We ran r2SCAN meta-GGA on MgTiNi₂Sn₂ (#160) and found that its mean Bader basin volume (Mg) is 6.1 Å³, its mean Bader basin volume (Ti) is 11.4 Å³, its mean Bader basin volume (Ni) is 19.0 Å³ and its mean Bader basin volume (Sn) is 26.1 Å³.
We ran r2SCAN meta-GGA on ZnAl₂ (#139) and found that its mean Bader basin volume (Zn) is 17.0 Å³ and its mean Bader basin volume (Al) is 14.7 Å³.
When Na₂CuF₆ (#14) is calculated with r2SCAN meta-GGA, the mean Bader basin volume (Na) is 8.3 Å³, the mean Bader basin volume (Cu) is 6.3 Å³ and the mean Bader basin volume (F) is 15.0 Å³.
When Hf₂TiPt₉ (#123) is calculated with r2SCAN meta-GGA, the mean Bader basin volume (Hf) is 11.3 Å³, the mean Bader basin volume (Ti) is 8.9 Å³ and the mean Bader basin volume (Pt) is 17.5 Å³.
When Ta6V7 (R-3m) is calculated with r2SCAN meta-GGA, the mean Bader basin volume (Ta) is 18.3 Å³ and the mean Bader basin volume (V) is 13.2 Å³.
When Ca₂PdPt₄Ga₃ (#115) is calculated with r2SCAN meta-GGA, the mean Bader basin volume (Ca) is 13.3 Å³, the mean Bader basin volume (Pd) is 19.0 Å³, the mean Bader basin volume (Pt) is 24.2 Å³ and the mean Bader basin volume (Ga) is 14.4 Å³.
When MgAtBr (#12) is calculated with r2SCAN+rVV10, the mean Bader basin volume (Mg) is 6.4 Å³, the mean Bader basin volume (At) is 51.9 Å³ and the mean Bader basin volume (Br) is 38.2 Å³.
When V₂Co₃Ga₂ (#166) is calculated with r2SCAN meta-GGA, the mean Bader basin volume (V) is 9.9 Å³, the mean Bader basin volume (Co) is 13.2 Å³ and the mean Bader basin volume (Ga) is 14.9 Å³.
When Mg₆HfO₈ (#225) is calculated with r2SCAN meta-GGA, the mean Bader basin volume (Mg) is 4.7 Å³, the mean Bader basin volume (Hf) is 9.1 Å³ and the mean Bader basin volume (O) is 15.0 Å³.
When Sc₂TiS₄ (#12) is calculated with r2SCAN meta-GGA, the mean Bader basin volume (Sc) is 10.1 Å³, the mean Bader basin volume (Ti) is 10.8 Å³ and the mean Bader basin volume (S) is 26.9 Å³.
We ran r2SCAN+rVV10 on CeS₃ (#63) and found that its mean Bader basin volume (Ce) is 17.8 Å³ and its mean Bader basin volume (S) is 27.1 Å³.
We ran r2SCAN+rVV10 on CsAgHgCl₄ (#11) and found that its mean Bader basin volume (Cs) is 37.7 Å³, its mean Bader basin volume (Ag) is 20.0 Å³, its mean Bader basin volume (Hg) is 22.7 Å³ and its mean Bader basin volume (Cl) is 31.0 Å³.
We ran r2SCAN+rVV10 on C₁₂H₇CuN₆O₂ (#4) and found that its mean Bader basin volume (Cu) is 12.4 Å³, its mean Bader basin volume (C) is 9.1 Å³, its mean Bader basin volume (O) is 18.9 Å³, its mean Bader basin volume (N) is 19.0 Å³ and its mean Bader basin volume (H) is 5.6 Å³.
We ran r2SCAN+rVV10 on C₁₄H₁₁CrNO₂ (#2) and found that its mean Bader basin volume (N) is 12.8 Å³, its mean Bader basin volume (H) is 6.2 Å³, its mean Bader basin volume (Cr) is 9.1 Å³, its mean Bader basin volume (C) is 10.3 Å³ and its mean Bader basin volume (O) is 19.5 Å³.
When Zr₇Sn (#225) is calculated with r2SCAN meta-GGA, the mean Bader basin volume (Zr) is 21.7 Å³ and the mean Bader basin volume (Sn) is 30.2 Å³.
When Ta4Pd3Se12 (C2/m) is calculated with r2SCAN+rVV10, the mean Bader basin volume (Pd) is 17.1 Å³, the mean Bader basin volume (Ta) is 13.1 Å³ and the mean Bader basin volume (Se) is 26.5 Å³.